First-principles data

MgZn5Te6 [P3m1], substitutional Al on the Zn site (site 2 of 5), on 1 of 15 sublattice sites / DFT (PBEsol) / substitution energy 1.1 eV
Li7AuN2 [Cmmm] / r²SCAN+rVV10 / calculated widest gap near the Fermi level 0.219 eV / calculated gap between filled and empty levels 0.219 eV
K2Li2ThS4 [C2/m] / DFT (PBEsol) / energy of formation -1.6 eV per atom
CaPd3Si2 [Imm2], substitutional Hf on the Ca site (site 2 of 2), on 1 of 6 sublattice sites / TM (remark: doubtful: it includes the strain energy of another functional's geometry) / substitution energy 1.4 eV
Co3Si [Fm-3m], Al substituting for Si, 1 in 8 / SevenNet-l3i5 (machine-learned potential) / substitution energy 0.0 eV
Pb3SnTeSSe2 [C2/m] / r2SCAN meta-GGA (remark: doubtful: the cell and its end members may not have kept one structure) / energy of mixing from Pb3SnS2Se2 and Pb3SnTe2Se2 in the R-3m structure 24.72 meV/atom
TlKS [Pnma] / DFT (PBEsol) / onset of strong absorption (10 per μm) 2.325 eV / reflectance at 589 nm 27.99 % / refractive index at 589 nm 3.223 / extinction coefficient at 589 nm 0.260 / refractive index at 193 nm 1.008 / extinction coefficient at 193 nm 1.281
(010) NiCu2Sn4 surface [C2/m], 8.2 Å thin film / HSE12 / work function 4.6 eV
SrCaAuAg [F-43m] / MACE-MPA-0 (machine-learned potential) / lowest optical phonon at the zone centre (negative if imaginary) 41.43 cm⁻¹
L12 Pt3Sn [Pm-3m], substitutional Re on the Sn site, on 1 of 8 sublattice sites / DFT (PBEsol) / density of states within about 0.4 eV of the Fermi level 0.533 states/eV per atom / spin polarisation near the Fermi level 8.41 % / largest spin moment on one atom 1.140 μB
ordered PbS0.8Se0.2 [I4/m], substitutional Br on the Se site, on 1 of 4 sublattice sites / r2SCAN meta-GGA / lattice constant a 9.527 Å / lattice constant c 6.049 Å / mean distance from the doped site to its 6 nearest neighbours 3.191 Å / change in volume per atom 0.692 %
BaSrPdAg [F-43m], neutral Sr monovacancy, 32 atoms per supercell / DFT-LDA / density of states within about 0.4 eV of the Fermi level 0.463 states/eV per atom
K2BaBiH [P2/m], substitutional Rb on the Ba site, on 1 of 6 sublattice sites / vdW-DF-cx (remark: doubtful: it includes the strain energy of another functional's geometry) / substitution energy 0.9 eV
ordered W0.5Mo0.5Pd2 [P4/mmm], substitutional Ta on the W site, on 1 of 9 sublattice sites / r2SCAN meta-GGA / lattice constant a 2.756 Å / lattice constant c 11.87 Å / mean distance from the doped site to its 12 nearest neighbours 2.763 Å / change in volume per atom 0.261 %
Ag5Se2S [Imm2] / DFT (PBEsol) (remark: without LO-TO splitting) / top optical phonon 255 cm⁻¹
MgHg2Zn2Se5 [I-4m2], (100) surface, 8.3 Å film / HISS / ionization potential 6.3 eV
Ba3Ca3AsP5 [R3] / GW (G₀W₀@HSE06) / calculated band gap 1.2 eV
Cr3C2 [R-3c] / HSE06 hybrid DFT (remark: doubtful: it includes the strain energy of another functional's geometry) / energy of formation 0.6 eV per atom [experiment: Cr3C2 (orthorhombic, Pnma): formation enthalpy = -87.8 kJ/mol (298 K)]
(110) CaZnIn4 surface [Cmcm], 4.3 Å thin film / r2SCAN meta-GGA / surface energy 0.6 J/m²
Y4RuCu3, (110) film, about 7 Å thick, with Ni for the outermost Cu / HSE06 hybrid DFT / calculated band gap 0.0 eV
In4Ga2SbP5 [C2/m] / r2SCAN meta-GGA / calculated band gap 0.0 eV
(010) ordered W0.5Mo0.5Ge2 surface [Cmmm], 8.2 Å thin film / r²SCAN+SOC / work function 4.5 eV
K2NaBi [P63/mmc], neutral K monovacancy, 32-atom supercell, referenced to the pure elements / DFT (PBEsol) / defect formation energy 1.2 eV
Hf4S3Se4Te [P3m1], substitutional Zr on the Hf site (site 2 of 4), on 1 of 12 sublattice sites / rVV10 / density of states within about 0.4 eV of the Fermi level 0.225 states/eV per atom
InSb2S4F [C2/m] / r²SCAN+D3(BJ) / lattice constant a 19.76 Å / lattice constant b 3.770 Å / lattice constant c 10.91 Å / density 4.633 g/cm³ / mean distance to the nearest neighbour 2.443 Å / β of the conventional cell 116.9 °
pyrite-type MgTe2 [Pa-3], (110) surface, 5.0 Å film / DFT (PBEsol) / surface energy 0.4 J/m²
(100) CaTl2I4 surface [C2/m], 19.6 Å thin film / optB88-vdW (remark: doubtful: the cells may differ in a second way, such as a distortion that only some of them made, so their differences needn't come from the stated change) / calculated smallest direct gap 2.782 eV
Sc2Ni2Si [Immm] / HSE06 hybrid DFT (remark: doubtful: it includes the strain energy of another functional's geometry) / energy of formation -0.8 eV per atom
Ti5Au2Al [I4/mmm] / r2SCAN meta-GGA / density of states within about 0.4 eV of the Fermi level 0.968 states/eV per atom
(110) ordered In0.5Ga0.5Sb surface [I-42d], 6.7 Å thin film / DFT (PBEsol) / surface energy 0.5 J/m²
(10-10) ScRuSi surface [P-62m], 11.9 Å thin film / r2SCAN meta-GGA / mean distance to the nearest neighbour 2.535 Å / distance between the film's outermost nuclei 10.58 Å / shortest distance between two atoms 2.379 Å
FeCu2Al4 [I4/mmm] / WC / density of states within about 0.2 eV of the Fermi level 0.470 states/eV per atom